Calculated properties

We ran harmonic transition-state theory on rev-vdW-DF2 on CH3C(CH)O* dissociation to CH2C(CH)O* + H* on the RuAl(110) surface exposing both Al and Ru (remark: this method missed its lab check on barriers) and found that its lg(k_fwd/s⁻¹) at 200 °C is 6.9, its lg(k_fwd/s⁻¹) at 300 °C is 7.9, its lg(k_fwd/s⁻¹) at 400 °C is 8.6 and its common logarithm of the rate constant of the back reaction in s⁻¹ per site, at 300 °C and unit coverages is 6.9.

We ran harmonic transition-state theory on rev-vdW-DF2 on CHCHCCH(O)CH2CH2CCH* + O* → CHCHCCH(O)CH2CH2CC* + OH* on Rh(100) (remark: this method missed its lab check on barriers) and found that its log10 of the forward rate constant in s⁻¹ at 200 °C, per site at unit coverages is 0.7, its log10 of the forward rate constant in s⁻¹ at 300 °C, per site at unit coverages is 2.8, its log10 of the forward rate constant in s⁻¹ at 400 °C, per site at unit coverages is 4.3 and its common logarithm of the rate constant of the back reaction in s⁻¹ per site, at 300 °C and unit coverages is 2.2.

We ran harmonic transition-state theory on RPBE//rev-vdW-DF2 on the reaction AlH2(iPr-amd)* → AlH(iPr-amd)* + H* on Al-terminated NiAl(100) (iPr-amd: N,N'-diisopropylacetamidinate) (remark: the barrier may be far too high, as the path may not begin at the reactant's lowest pose) and found that its lg(k_fwd/s⁻¹) at 200 °C is 8.7, its lg(k_fwd/s⁻¹) at 300 °C is 9.5, its lg(k_fwd/s⁻¹) at 400 °C is 10.1, its common logarithm of the rate constant of the back reaction in s⁻¹ per site, at 300 °C and unit coverages is 6.9 and its log10 of the reactive sticking coefficient at 300 °C is -4.2.

When the formation of NH2* and H* from NH3* on the Al/Co-terminated CoAl(110) slab with Al(CH3) preadsorbed at a surface density of 6.6 nm⁻² (in-plane cell area 0.91 nm²) is calculated with harmonic transition-state theory on rev-vdW-DF2 (remark: this method missed its lab check on clean surfaces' barriers; the layer rearranges into a higher form than its reference, and a lower one may exist), the lg(k_fwd/s⁻¹) at 200 °C is 2.2, the lg(k_fwd/s⁻¹) at 300 °C is 4.0, the lg(k_fwd/s⁻¹) at 400 °C is 5.3, the common logarithm of the rate constant of the back reaction in s⁻¹ per site, at 300 °C and unit coverages is 3.0 and the log10 γ (reaction probability per gas-phase collision with the surface, no blocking by the layer, 300 °C) is -9.6.

We ran harmonic transition-state theory on r²SCAN+rVV10//rev-vdW-DF2 on the reaction Mo(PhEt)* → Mo(cyclo[C(CHCH3)CHCHCHCHCH])* + H* on Mo(321) (PhEt: ethylbenzene) (remark: the same calculation in rev-vdW-DF2 missed its lab check on barriers; an adsorbate's ring lies on the surface, and has nearly left its metal; the barrier may be too low, as DFT didn't follow the whole path) and found that its lg(k_fwd/s⁻¹) at 200 °C is 9.1, its lg(k_fwd/s⁻¹) at 300 °C is 9.8 and its lg(k_fwd/s⁻¹) at 400 °C is 10.4.

When the formation of SiH3SiHSiH3* and H* from Si3H8* on the Ni/Si-terminated NiSi(111) slab with CO preadsorbed at a surface density of 8.6 nm⁻² (in-plane cell area 1.16 nm²) is calculated with harmonic transition-state theory on r²SCAN+rVV10//rev-vdW-DF2 (remark: the same calculation in rev-vdW-DF2 missed its lab check on clean surfaces' barriers; the surface itself rearranges; the barrier may be too high, as the path starts above the reactants' lowest state; the layer rearranges into a higher form than its reference, and a lower one may exist), the lg(k_fwd/s⁻¹) at 200 °C is -7.5, the lg(k_fwd/s⁻¹) at 300 °C is -4.3 and the lg(k_fwd/s⁻¹) at 400 °C is -2.1.

When TaF5* → TaF4* + F* on Ta-precovered, Si-terminated TaSi2(10-12) (17.7 Ta/nm²) (in-plane cell area 1.53 nm²) is calculated with harmonic transition-state theory on rev-vdW-DF2 (remark: this method missed its lab check on clean surfaces' barriers; an adsorbed state may be short-lived; the layer has a lower arrangement that the search missed; the surface itself rearranges; a lower path, on which other bonds change too, may exist; may be too fast, as any rise to the separated fragments isn't counted), the lg(k_fwd/s⁻¹) at 200 °C is 6.9, the lg(k_fwd/s⁻¹) at 300 °C is 7.9 and the lg(k_fwd/s⁻¹) at 400 °C is 8.6.

We ran harmonic transition-state theory on RPBE//rev-vdW-DF2 on the reaction SiH2Cl2* → SiHCl2* + H* on Si-terminated IrSi(011) (axes b < a < c) precovered with 2.5 CH2CHCH2 per nm² (1.57 nm² cell) (remark: the reactant is unbound in this method, so this means little) and found that its lg(k_fwd/s⁻¹) at 200 °C is -2.3, its lg(k_fwd/s⁻¹) at 300 °C is 0.2 and its lg(k_fwd/s⁻¹) at 400 °C is 1.9.

When the reaction CHNH* → CNH* + H* on Al-terminated D023-ZrAl3(110) is calculated with harmonic transition-state theory on r²SCAN+rVV10//rev-vdW-DF2 (remark: the same calculation in rev-vdW-DF2 missed its lab check on barriers; a much lower path may exist), the lg(k_fwd/s⁻¹) at 200 °C is -0.9, the lg(k_fwd/s⁻¹) at 300 °C is 1.6, the lg(k_fwd/s⁻¹) at 400 °C is 3.4 and the common logarithm of the rate constant of the back reaction in s⁻¹ per site, at 300 °C and unit coverages is 7.7.

We ran harmonic transition-state theory on RPBE//rev-vdW-DF2 on the reaction CoO(EtCp)* → Co(EtCp)* + O* on Co(0001) and found that its lg(k_fwd/s⁻¹) at 200 °C is 7.9, its lg(k_fwd/s⁻¹) at 300 °C is 8.8, its lg(k_fwd/s⁻¹) at 400 °C is 9.5 and its common logarithm of the rate constant of the back reaction in s⁻¹ per site, at 300 °C and unit coverages is 8.5.

When the cleavage of CH3CH2CH3* into CH3CHCH3* and H* on Al/Cu-terminated η2-CuAl(001) (setting with b shortest and a longest) is calculated with harmonic transition-state theory on r²SCAN+rVV10//rev-vdW-DF2 (remark: the same calculation in rev-vdW-DF2 missed its lab check on barriers), the lg(k_fwd/s⁻¹) at 200 °C is -1.2, the lg(k_fwd/s⁻¹) at 300 °C is 1.1, the lg(k_fwd/s⁻¹) at 400 °C is 2.7, the common logarithm of the rate constant of the back reaction in s⁻¹ per site, at 300 °C and unit coverages is 1.7 and the log10 of the reactive sticking coefficient at 300 °C is -11.2.

We ran harmonic transition-state theory on r²SCAN+rVV10//rev-vdW-DF2 on CH3CH2OH* dissociation to CH2CH2OH* + H* on PF3/Ru(0001) with 2.9 PF3 species/nm² (in-plane cell area 1.02 nm²) (remark: the same calculation in rev-vdW-DF2 missed its lab check on clean surfaces' barriers) and found that its lg(k_fwd/s⁻¹) at 200 °C is 7.5, its lg(k_fwd/s⁻¹) at 300 °C is 8.4, its lg(k_fwd/s⁻¹) at 400 °C is 8.9 and its common logarithm of the rate constant of the back reaction in s⁻¹ per site, at 300 °C and unit coverages is 5.8.

We ran harmonic transition-state theory on optB88-vdW//rev-vdW-DF2 on SiHCl3* → SiCl3* + H* over Si-terminated CoSi2(111) in the presence of 6.3 CH2CHCH2 per nm² (in-plane cell area 1.12 nm²) (remark: the same calculation in rev-vdW-DF2 missed its lab check on clean surfaces' barriers; the surface itself rearranges; the barrier may be too high, as the path starts above the reactants' lowest state; the layer rearranges into a higher form than its reference, and a lower one may exist; the search may have missed a lower arrangement of the layer; the barrier may be too low, as DFT didn't follow the whole path; may be too fast, as any rise to the separated fragments isn't counted) and found that its lg(k_fwd/s⁻¹) at 200 °C is -8.6, its lg(k_fwd/s⁻¹) at 300 °C is -5.0 and its lg(k_fwd/s⁻¹) at 400 °C is -2.4.

We ran harmonic transition-state theory on r²SCAN+rVV10//rev-vdW-DF2 on the reaction Ir(MeCp)(chd)* → Ir(cyclo[CH2CHCHCHCHCH])(MeCp)* + H* on Ir(211) (chd: 1,3-cyclohexadiene) (remark: the same calculation in rev-vdW-DF2 missed its lab check on barriers; an adsorbate's ring lies on the surface, and has nearly left its metal; DFT didn't follow the whole path) and found that its lg(k_fwd/s⁻¹) at 200 °C is 2.1, its lg(k_fwd/s⁻¹) at 300 °C is 3.9 and its lg(k_fwd/s⁻¹) at 400 °C is 5.2.

When the reaction Ti(N(CH3)2)3(Cp)* → Ti(CH3NCH2)(N(CH3)2)2(Cp)* + H* on Si-terminated C54-TiSi2(111) precovered with 13.2 H per nm² (in-plane cell area 1.82 nm²) is calculated with harmonic transition-state theory on RPBE//rev-vdW-DF2 (remark: the surface itself rearranges; the layer rearranges into a lower form than its reference; the layer has a lower arrangement that the search missed; counts from the reactant's rearranged layer; the top may be too high, as its layer is in a higher form than the reactant's; the search may have missed a lower arrangement of the layer; may include a further rebuilding of the surface; no saddle, and the path may rise further; may be too fast, as any rise to the separated fragments isn't counted; the reactant is unbound in this method, so this means little), the lg(k_fwd/s⁻¹) at 200 °C is -3.2, the lg(k_fwd/s⁻¹) at 300 °C is -0.6 and the lg(k_fwd/s⁻¹) at 400 °C is 1.2.

When the dissociation of adsorbed ZrBr2 into adsorbed ZrBr and adsorbed Br on the Si-terminated (021) surface of ZrSi2 (c < a < b setting) is calculated with harmonic transition-state theory on rev-vdW-DF2 (remark: this method missed its lab check on barriers), the lg(k_fwd/s⁻¹) at 200 °C is 4.9, the lg(k_fwd/s⁻¹) at 300 °C is 6.2, the lg(k_fwd/s⁻¹) at 400 °C is 7.2 and the common logarithm of the rate constant of the back reaction in s⁻¹ per site, at 300 °C and unit coverages is 6.7.